compound, symmetry, theory, conduction-band density-of-states effective mass [mₑ], effective DOS N_c (T = 300 K) [per cm³], E(next same-spin CB) − E(lowest CB) [eV], m_h* (DOS) [mₑ], valence-band effective DOS at 300 K [per cm³], VB1–VB2 splitting in the spin channel of the VBM [eV]
K2LiCrH6, P-3m1, r2SCAN, 2.2, 8.3e+19, 0.18, 43, 7.1e+21, 0.00